{"compound": "orthorhombic Mg4SSe2Te", "space_group": "C222", "method": "PBEsol", "calculated band gap [eV]": 2.18}
{"compound": "cubic TlAgRb2F6", "space_group": "Fm-3m", "method": "M06-SX", "calculated band gap [eV]": 2.36}